{"formula": "Ge1 Si4", "sg": "Cm", "case": "(100) plane strained biaxially by -1%", "xc": "GFN1-xTB (tight binding)", "strain energy per atom [meV/atom]": 2.284, "average in-plane normal stress (+ tensile, − compressive) [GPa]": -1.642}